DFT results

## ordered Cd0.5Zn0.5Sn0.5Ge0.5N2 (space group Pc)
r²SCAN+rVV10 results
formation energy from the elements: -0.16 eV/atom

## RbBaPtAu2 (space group Cmcm)
r²SCAN results
formation energy from the elements: -0.58 eV/atom

## Ti3H (space group R3m)
r²SCAN results
formation energy from the elements: -0.17 eV/atom

## Ti2W11Al5 (space group P2/m)
r²SCAN results
formation energy from the elements: -0.01 eV/atom

## Lu3InN4 (space group P2/c)
r²SCAN results
formation energy from the elements: -1.50 eV/atom

## SiP (space group P4/m)
r²SCAN results
formation energy from the elements: -0.16 eV/atom
experiment: SiP (Cmc21): formation enthalpy = -61.9 kJ/mol (298 K)

## Mg2NiZn3 (space group R-3m)
HSE results
formation energy from the elements: -0.23 eV/atom

## Na3Nb4O8 (space group P-6m2)
r²SCAN results
formation energy from the elements: -2.49 eV/atom

## Cs16Li16Co7O28(BO3)F (space group P1)
r²SCAN+U results
formation energy from the elements: -1.71 eV/atom

## Na2MgCl4 (space group Pbam)
r²SCAN+rVV10 results
formation energy from the elements: -2.18 eV/atom

## LiAlSnSiN4 (space group I-4)
r²SCAN results
formation energy from the elements: -0.93 eV/atom

## CsHf4N5 (space group P63/mmc)
r²SCAN+rVV10 results
formation energy from the elements: -1.63 eV/atom

## PtCu6 (space group R-3m)
r²SCAN results
formation energy from the elements: -0.05 eV/atom

## LiMgAlNb6O11 (space group P21/m)
r²SCAN results
formation energy from the elements: -2.64 eV/atom

## UB6O12 (space group R-3)
r²SCAN results
formation energy from the elements: -2.63 eV/atom

## LaTa2N4 (space group Cmcm)
r²SCAN results
formation energy from the elements: -1.47 eV/atom

## CuAl3Si2O9 (space group Cm)
rev-vdW-DF2 results
formation energy from the elements: -2.74 eV/atom

## NaLiMgSiTe4 (space group I-4)
r²SCAN results
formation energy from the elements: -0.76 eV/atom

## CaSnTe2 (space group R-3m)
r²SCAN+rVV10 results
formation energy from the elements: -1.07 eV/atom

## BaB2O4 (space group R-3)
r²SCAN+rVV10 results
formation energy from the elements: -2.92 eV/atom

## GaSBr (space group R3m)
HSE06+D3 results
formation energy from the elements: -0.86 eV/atom

## Nd2SiO5 (space group C2/c)
r²SCAN results
formation energy from the elements: -3.54 eV/atom

## Si2O(BO3)2 (space group Cm)
r²SCAN+rVV10 results
formation energy from the elements: -2.77 eV/atom

## TiB4O2N4 (space group P-1)
r²SCAN results
formation energy from the elements: -1.87 eV/atom